- rhombohedral Al₄In₃P₃As₄ (R3m): DFT (LDA) direction-averaged hole mass mh (harmonic mean) 0.186 mₑ
- CaGeO₃ perovskite (Pnma): DFT (LDA) calculated minimum direct energy gap 2.710 eV